| Crystal | System | Functional | Remark | Result |
|---|---|---|---|---|
| a-SiO2 surface, OH coverage 4.1 nm⁻² | reaction O-H* + SiH3(NMe2) → O-SiH3* + HNMe2 (first ligand exchange), 1.45 nm² surface cell | r2SCAN+rVV10 | one patch of a glass that a learned potential made | new Si-O bond length in the product 1.67 Å; new H-O bond length in the product 0.97 Å |
| Si(100)-(2×1) with one OH and one H per dimer, all OH on the same side of the dimer row | reaction O-H* + O-SiH2Cl* → (O)2SiH2* + HCl (later ligand exchange; following O-H* + SiH2Cl2 → O-SiH2Cl* + HCl; the grafted Si is bonded to one O of the surface), 1.18 nm² surface cell | r2SCAN+rVV10 | - | new Si-O bond length in the product 1.64 Å |